{"compound": "polar orthorhombic HfO2", "space_group": "#29", "method": "r²SCAN, static, by perturbation theory", "static d for like polarisations in the best direction [pm/V]": 6.81, "powder's static d [pm/V]": 3.80}
{"compound": "ordered Sn0.25Ge0.25Si0.5", "space_group": "#122", "method": "hybrid DFT (HSE06)", "computed band gap [eV]": 1.04}